First-principles data

Crystal & System & Method & Remark & Shortest pseudocubic lattice parameter [angstrom] & Intermediate pseudocubic lattice parameter [angstrom] & Longest edge of the pseudocubic cell [angstrom] \\
\hline
polar orthorhombic (Pca21) HfO2 & clamped to the polar phase's (111) plane at -1% biaxial strain, in its own lowest orientation & DFT (r2SCAN) & not checked against measurements & 5.011 & 5.043 & 5.222 \\
P21/c ZrO2 doped with 6.25% Ge on cation sites, the dopants filling adjacent cation planes in turn perpendicular to the b axis of the polar phase & fully relaxed Zr30Ge2O64 supercell & DFT (LDA) & not checked against measurements & 5.079 & 5.127 & 5.281 \\
Al/Ta co-doped tetragonal ZrO2 (P42/nmc) with 12.5% Al and 12.5% Ta on the cation sites & fully relaxed, single Zr24Al4Ta4O64 SQS & DFT (PBEsol) & not checked against measurements; the tetragonal cell is distorted, and is tetragonal only on average & 5.000 & 5.033 & 5.226 \\
P21/c-phase HfO2 with 6.25% of the cation sites taken by La and 3.12% of the anion sites taken by F & fully relaxed, single Hf30La2O62F2 SQS & r²SCAN+rVV10 & not checked against measurements & 5.150 & 5.211 & 5.306 \\
Al/Nb co-doped tetragonal HfO2 (P42/nmc) with 3.12% Al and 3.12% Nb on the cation sites & fully relaxed, single Hf30AlNbO64 SQS & r²SCAN+rVV10 & not checked against measurements & 5.040 & 5.050 & 5.196 \\
vacancy-compensated Ca-doped Hf0.5Zr0.5O2 in the antipolar Pbca structure, 3.12% Ca on cation sites, 1.56% V_O on O sites & epitaxially strained to the (111) plane of the polar phase at +2% biaxial strain, in its own lowest-energy orientation, single Zr16Hf15CaO63 SQS & DFT (LDA) & not checked against measurements & 5.029 & 5.071 & 5.245 \\
Zr-doped antipolar orthorhombic Pbca HfO2 with 25% of the cation sites occupied by Zr & fully relaxed, single Hf24Zr8O64 SQS & DFT (PBEsol) & - & 4.999 & 5.052 & 5.226 \\
antipolar orthorhombic (Pbca) Hf0.25Zr0.75O2 with Ge on 6.25% of the cation sites & stress-free, one quasi-random Zr23Hf7Ge2O64 cell & DFT (PBEsol) & not checked against measurements & 5.009 & 5.052 & 5.212 \\